amorphous Al2O3 with 7.2 OH per nm², reaction C2H5O* + H2O → EtOH + OH* at a full inhibitor layer of ethanol (bound by EtOH + OH* → C2H5O* + H2O; 5.4 per nm²), 1.11 nm² cell | r2SCAN+rVV10 (remark: one patch of a glass that a learned potential made; the reference surface relaxed to a lower form; the slab has a lower form) | Bader charge of the reacting Al atom at the transition state: 2.60 e | Bader charge of the reacting H atom at the transition state: 0.62 e